{"compound": "Cr2O11Te4", "space_group": "P21", "system": "(110) face", "method": "DFT (r2SCAN)", "specific surface energy [J m-2]": 0.78}
{"compound": "Sc3ZrN4", "space_group": "Cmmm", "method": "r2SCAN+rVV10", "heat of formation [eV per atom]": -2.24}
{"compound": "PrRuGe2", "space_group": "Cmcm", "system": "(110) surface", "method": "DFT (r2SCAN)", "specific surface energy [J m-2]": 1.08}
{"compound": "AlAs4K4Nb", "space_group": "I222", "system": "interstitial H atom", "method": "r2SCAN+rVV10, against HSE06's band edges", "donor depth below E_c [eV]": 0.60, "acceptor ionization energy ΔE_A from the valence band edge [eV]": 0.71, "depth ΔE of the deepest defect level from the closer of E_c and E_v [eV]": 0.60, "ΔE_form(H_i, q = +1) at the VBM [eV]": 0.94}
{"compound": "Au8Ba3Pt7", "space_group": "P-62m", "system": "(30-31) face", "method": "DFT (r2SCAN)", "specific surface energy [J m-2]": 1.13}
{"compound": "Hf3Ni2S6", "space_group": "P31m", "method": "DFT (r2SCAN)", "calculated density [g/cm3]": 7.06, "energy relative to the most stable decomposition products [meV atom⁻¹]": 18, "E_coh [eV per atom]": 5.65}
{"compound": "olivine manganese orthogermanate", "method": "r2SCAN+U", "oxygen evolution overpotential η [V]": 0.60, "Gibbs free energy change for converting adsorbed OH to adsorbed O [eV]": 1.39, "ΔG_OH* [eV]": 0.53, "abs(ΔG_O* − ΔG_OH* − 1.6 eV) [eV]": 0.21}
{"compound": "CoLaNiSi2W", "space_group": "P3m1", "system": "(10-12) face, treated as non-magnetic", "method": "DFT (PBEsol)", "specific surface energy [J m-2]": 1.94}
{"compound": "YB", "space_group": "R-3m", "method": "r2SCAN+D4", "interlayer slip barrier per unit area [meV/Å²]": 1.83, "energy barrier for interlayer sliding at the more resistant gap if two exist [meV/Å²]": 1.83}
{"compound": "tetragonal CaTiO3", "space_group": "I4/mcm", "system": "(110) surface", "method": "DFT (r2SCAN)", "specific surface energy [J m-2]": 1.24}
{"compound": "GaS6Sb3", "space_group": "P21/m", "experiment": "GaS6Sb3 (amorphous): density 4.038 g/cm³", "method": "r2SCAN+rVV10", "calculated density [g/cm3]": 4.08, "energy relative to the most stable decomposition products [meV atom⁻¹]": 50, "E_coh [eV per atom]": 3.36}
{"compound": "Heusler AlCo2Ta", "method": "DFT (r2SCAN)", "G [GPa]": 121, "E-modulus [GPa]": 305}
{"compound": "NdNi2Si2", "space_group": "I4/mmm", "system": "(105) face, treated as non-magnetic", "method": "DFT (r2SCAN)", "workfunction [eV]": 3.68}
{"compound": "La2O8PTa", "space_group": "P21", "method": "hybrid DFT (HSE06)", "computed band gap [eV]": 6.43}
{"compound": "barium hexaselenohypodiphosphate (Ba2P2Se6)", "space_group": "P21/c", "method": "DFT (r2SCAN)", "calculated density [g/cm3]": 4.54, "energy relative to the most stable decomposition products [meV atom⁻¹]": -71, "E_coh [eV per atom]": 3.81}
{"compound": "MgZrRh2", "space_group": "Fm-3m", "system": "(331) surface", "method": "DFT (PBEsol)", "workfunction [eV]": 4.02}
{"compound": "CaLi2O4Ti", "space_group": "I-42m", "method": "DFT (r2SCAN)", "energy gain on self-trapping of an excess electron [eV]": 0.97, "electron polaron level depth (E_CBM − ε_pol) [eV]": 2.17, "Ti-site electron polaron level below the conduction band edge [eV]": 2.17}
{"compound": "Bi4NaO10Re", "space_group": "P-1", "method": "hybrid DFT (HSE06)", "computed band gap [eV]": 2.50}
{"compound": "S4SiZn2", "space_group": "I-42m", "method": "DFT (r2SCAN)", "bulk modulus K [GPa]": 51}
{"compound": "bismuth sulfate (Bi2(SO4)3)", "space_group": "C2/c", "method": "hybrid DFT (HSE06)", "computed direct band gap [eV]": 6.05}
{"compound": "NaO5PTi", "space_group": "P21/c", "method": "hybrid DFT (HSE06)", "computed band gap [eV]": 4.92}
{"compound": "MgAl3As3Te", "space_group": "P3m1", "method": "r2SCAN+rVV10", "heat of formation [eV per atom]": -0.62}
{"compound": "AlGaNi2", "space_group": "Fm-3m", "method": "the RPA on formation and cohesion (on r2SCAN's orbitals)", "RPA energy of formation ΔE_f [eV per atom]": -0.48, "atomisation energy per atom within the random phase approximation (RPA) [eV per atom]": 4.10}
{"compound": "Cu10Ge4NiZn", "space_group": "P21/m", "method": "hybrid DFT (HSE06)", "magnetization M [Bohr magnetons per atom]": 0.00}